Calculated properties

r2SCAN+SOC predicts that TiNbCAs [No. 164] has a density of states within about 0.4 eV of the Fermi level of 0.272 states/eV per atom.
PBEsol predicts that Ir_Co (next to 8 Co and 4 Cr) in CrCo3 [No. 123] (1 of 24 replaced) has a substitution energy of -0.22 eV.
PET-OMat-S+D3(BJ) (machine-learned potential) predicts that P4SeS5 [No. 1] has a shear modulus (Hill average) of 13.35 GPa, a Young's modulus (Hill average) of 32.02 GPa, a highest zone-centre vibration of the computed cell of 491.1 cm⁻¹, an energy of mixing from P2S3 and P2Se3 in the P21/c structure of 2.040 meV/atom and a Poisson's ratio (Hill average) of 0.199.
PET-MAD-S 1.6 (machine-learned potential) gives Cu2PbTe3 [Cm] a volume of 30.0 Å³/atom.
OFR2 predicts that the (0001) surface of Ru [R-3m] (10.7 Å film) has a density of states within about 0.2 eV of the Fermi level of 1.073 states/eV per atom.
rev-vdW-DF2 gives v_Sn⁰ in SnPtSSe3 [No. 156] (24-atom supercell) a density of states within about 0.4 eV of the Fermi level of 0.552 states/eV per atom.
HSE06 gives Nb4NiPt [No. 10] a volume of 16.0 Å³/atom.
r2SCAN-L gives W5Mo [P4/mmm] a density of states within about 0.2 eV of the Fermi level of 0.482 states/eV per atom.
LDA predicts that Br_S in Cd2HgSTe2 [No. 119] (1 of 5 replaced) has a theoretical gap between filled and empty levels of 0.000 eV.
HSE06 gives v_Zn⁰ (site 3 of 5) in Mg3Zn5S8 [No. 156] (48-atom supercell) a theoretical widest gap near the Fermi level of 3.014 eV and a theoretical gap between filled and empty levels of 0.000 eV.
r2SCAN predicts that dolomite-type CaCoC2O6 has a lattice constant a of 4.821 Å and a lattice constant c of 15.90 Å.
optB88-vdW predicts that a Cu2HfS3(010) slab [No. 11] (film thickness 3.6 Å) has an ionization potential of 5.58 eV.